First-principles data

- Mo2WRh5 (space group Amm2): PBEsol computed band gap 0.0 eV
- Y2SiTe (space group P4/mmm): PBEsol+SOC computed band gap 0.0 eV
- trigonal LaAgCdAs$_2$ (space group P3m1), keeping the LaAgCdP$_2$ lattice: SCAN+rVV10 computed band gap 0.7 eV
- KZrO3 (space group C2/m): HSE06 computed band gap 4.9 eV